Computed values

bare Si(100), with buckled dimers (p(2×2)), recoil ejection of Si from the surface, kick 50° from the outward normal at a random open azimuth to the Si atom, which has 3 Si-Si bonds to the surface and is outermost, 1.18 nm² cell at 0 K, one trajectory after a recoil of 14.27 eV; r2SCAN molecular dynamics; maximum attractive force on the departing Si atom 2.32 eV/Å; upward shift of the silicon atom where the force is largest 1.37 Å; emission angle with respect to the normal at the moment the silicon escapes the surface 80 °; in-plane kinetic energy of Si on leaving the surface 6.67 eV; kinetic energy of the substrate when Si clears the surface 0.56 eV; greatest atomic displacement in the substrate at the instant the recoiling Si escapes 0.82 Å